DFT results

Calculations on one Ar atom in non-crystalline SiO₂ of normal mass density from a bond-switching simulation with r²SCAN+rVV10 (remark: the glass is a bond-switching model) yield a solution energy at the most stable site (relative to the free gas, negative if bound, median of 5 cells) of -0.26 eV and an energy of solution from the free gas into the most stable site, zero-point energy included (negative if bound, median of 5 simulation cells) of -0.25 eV.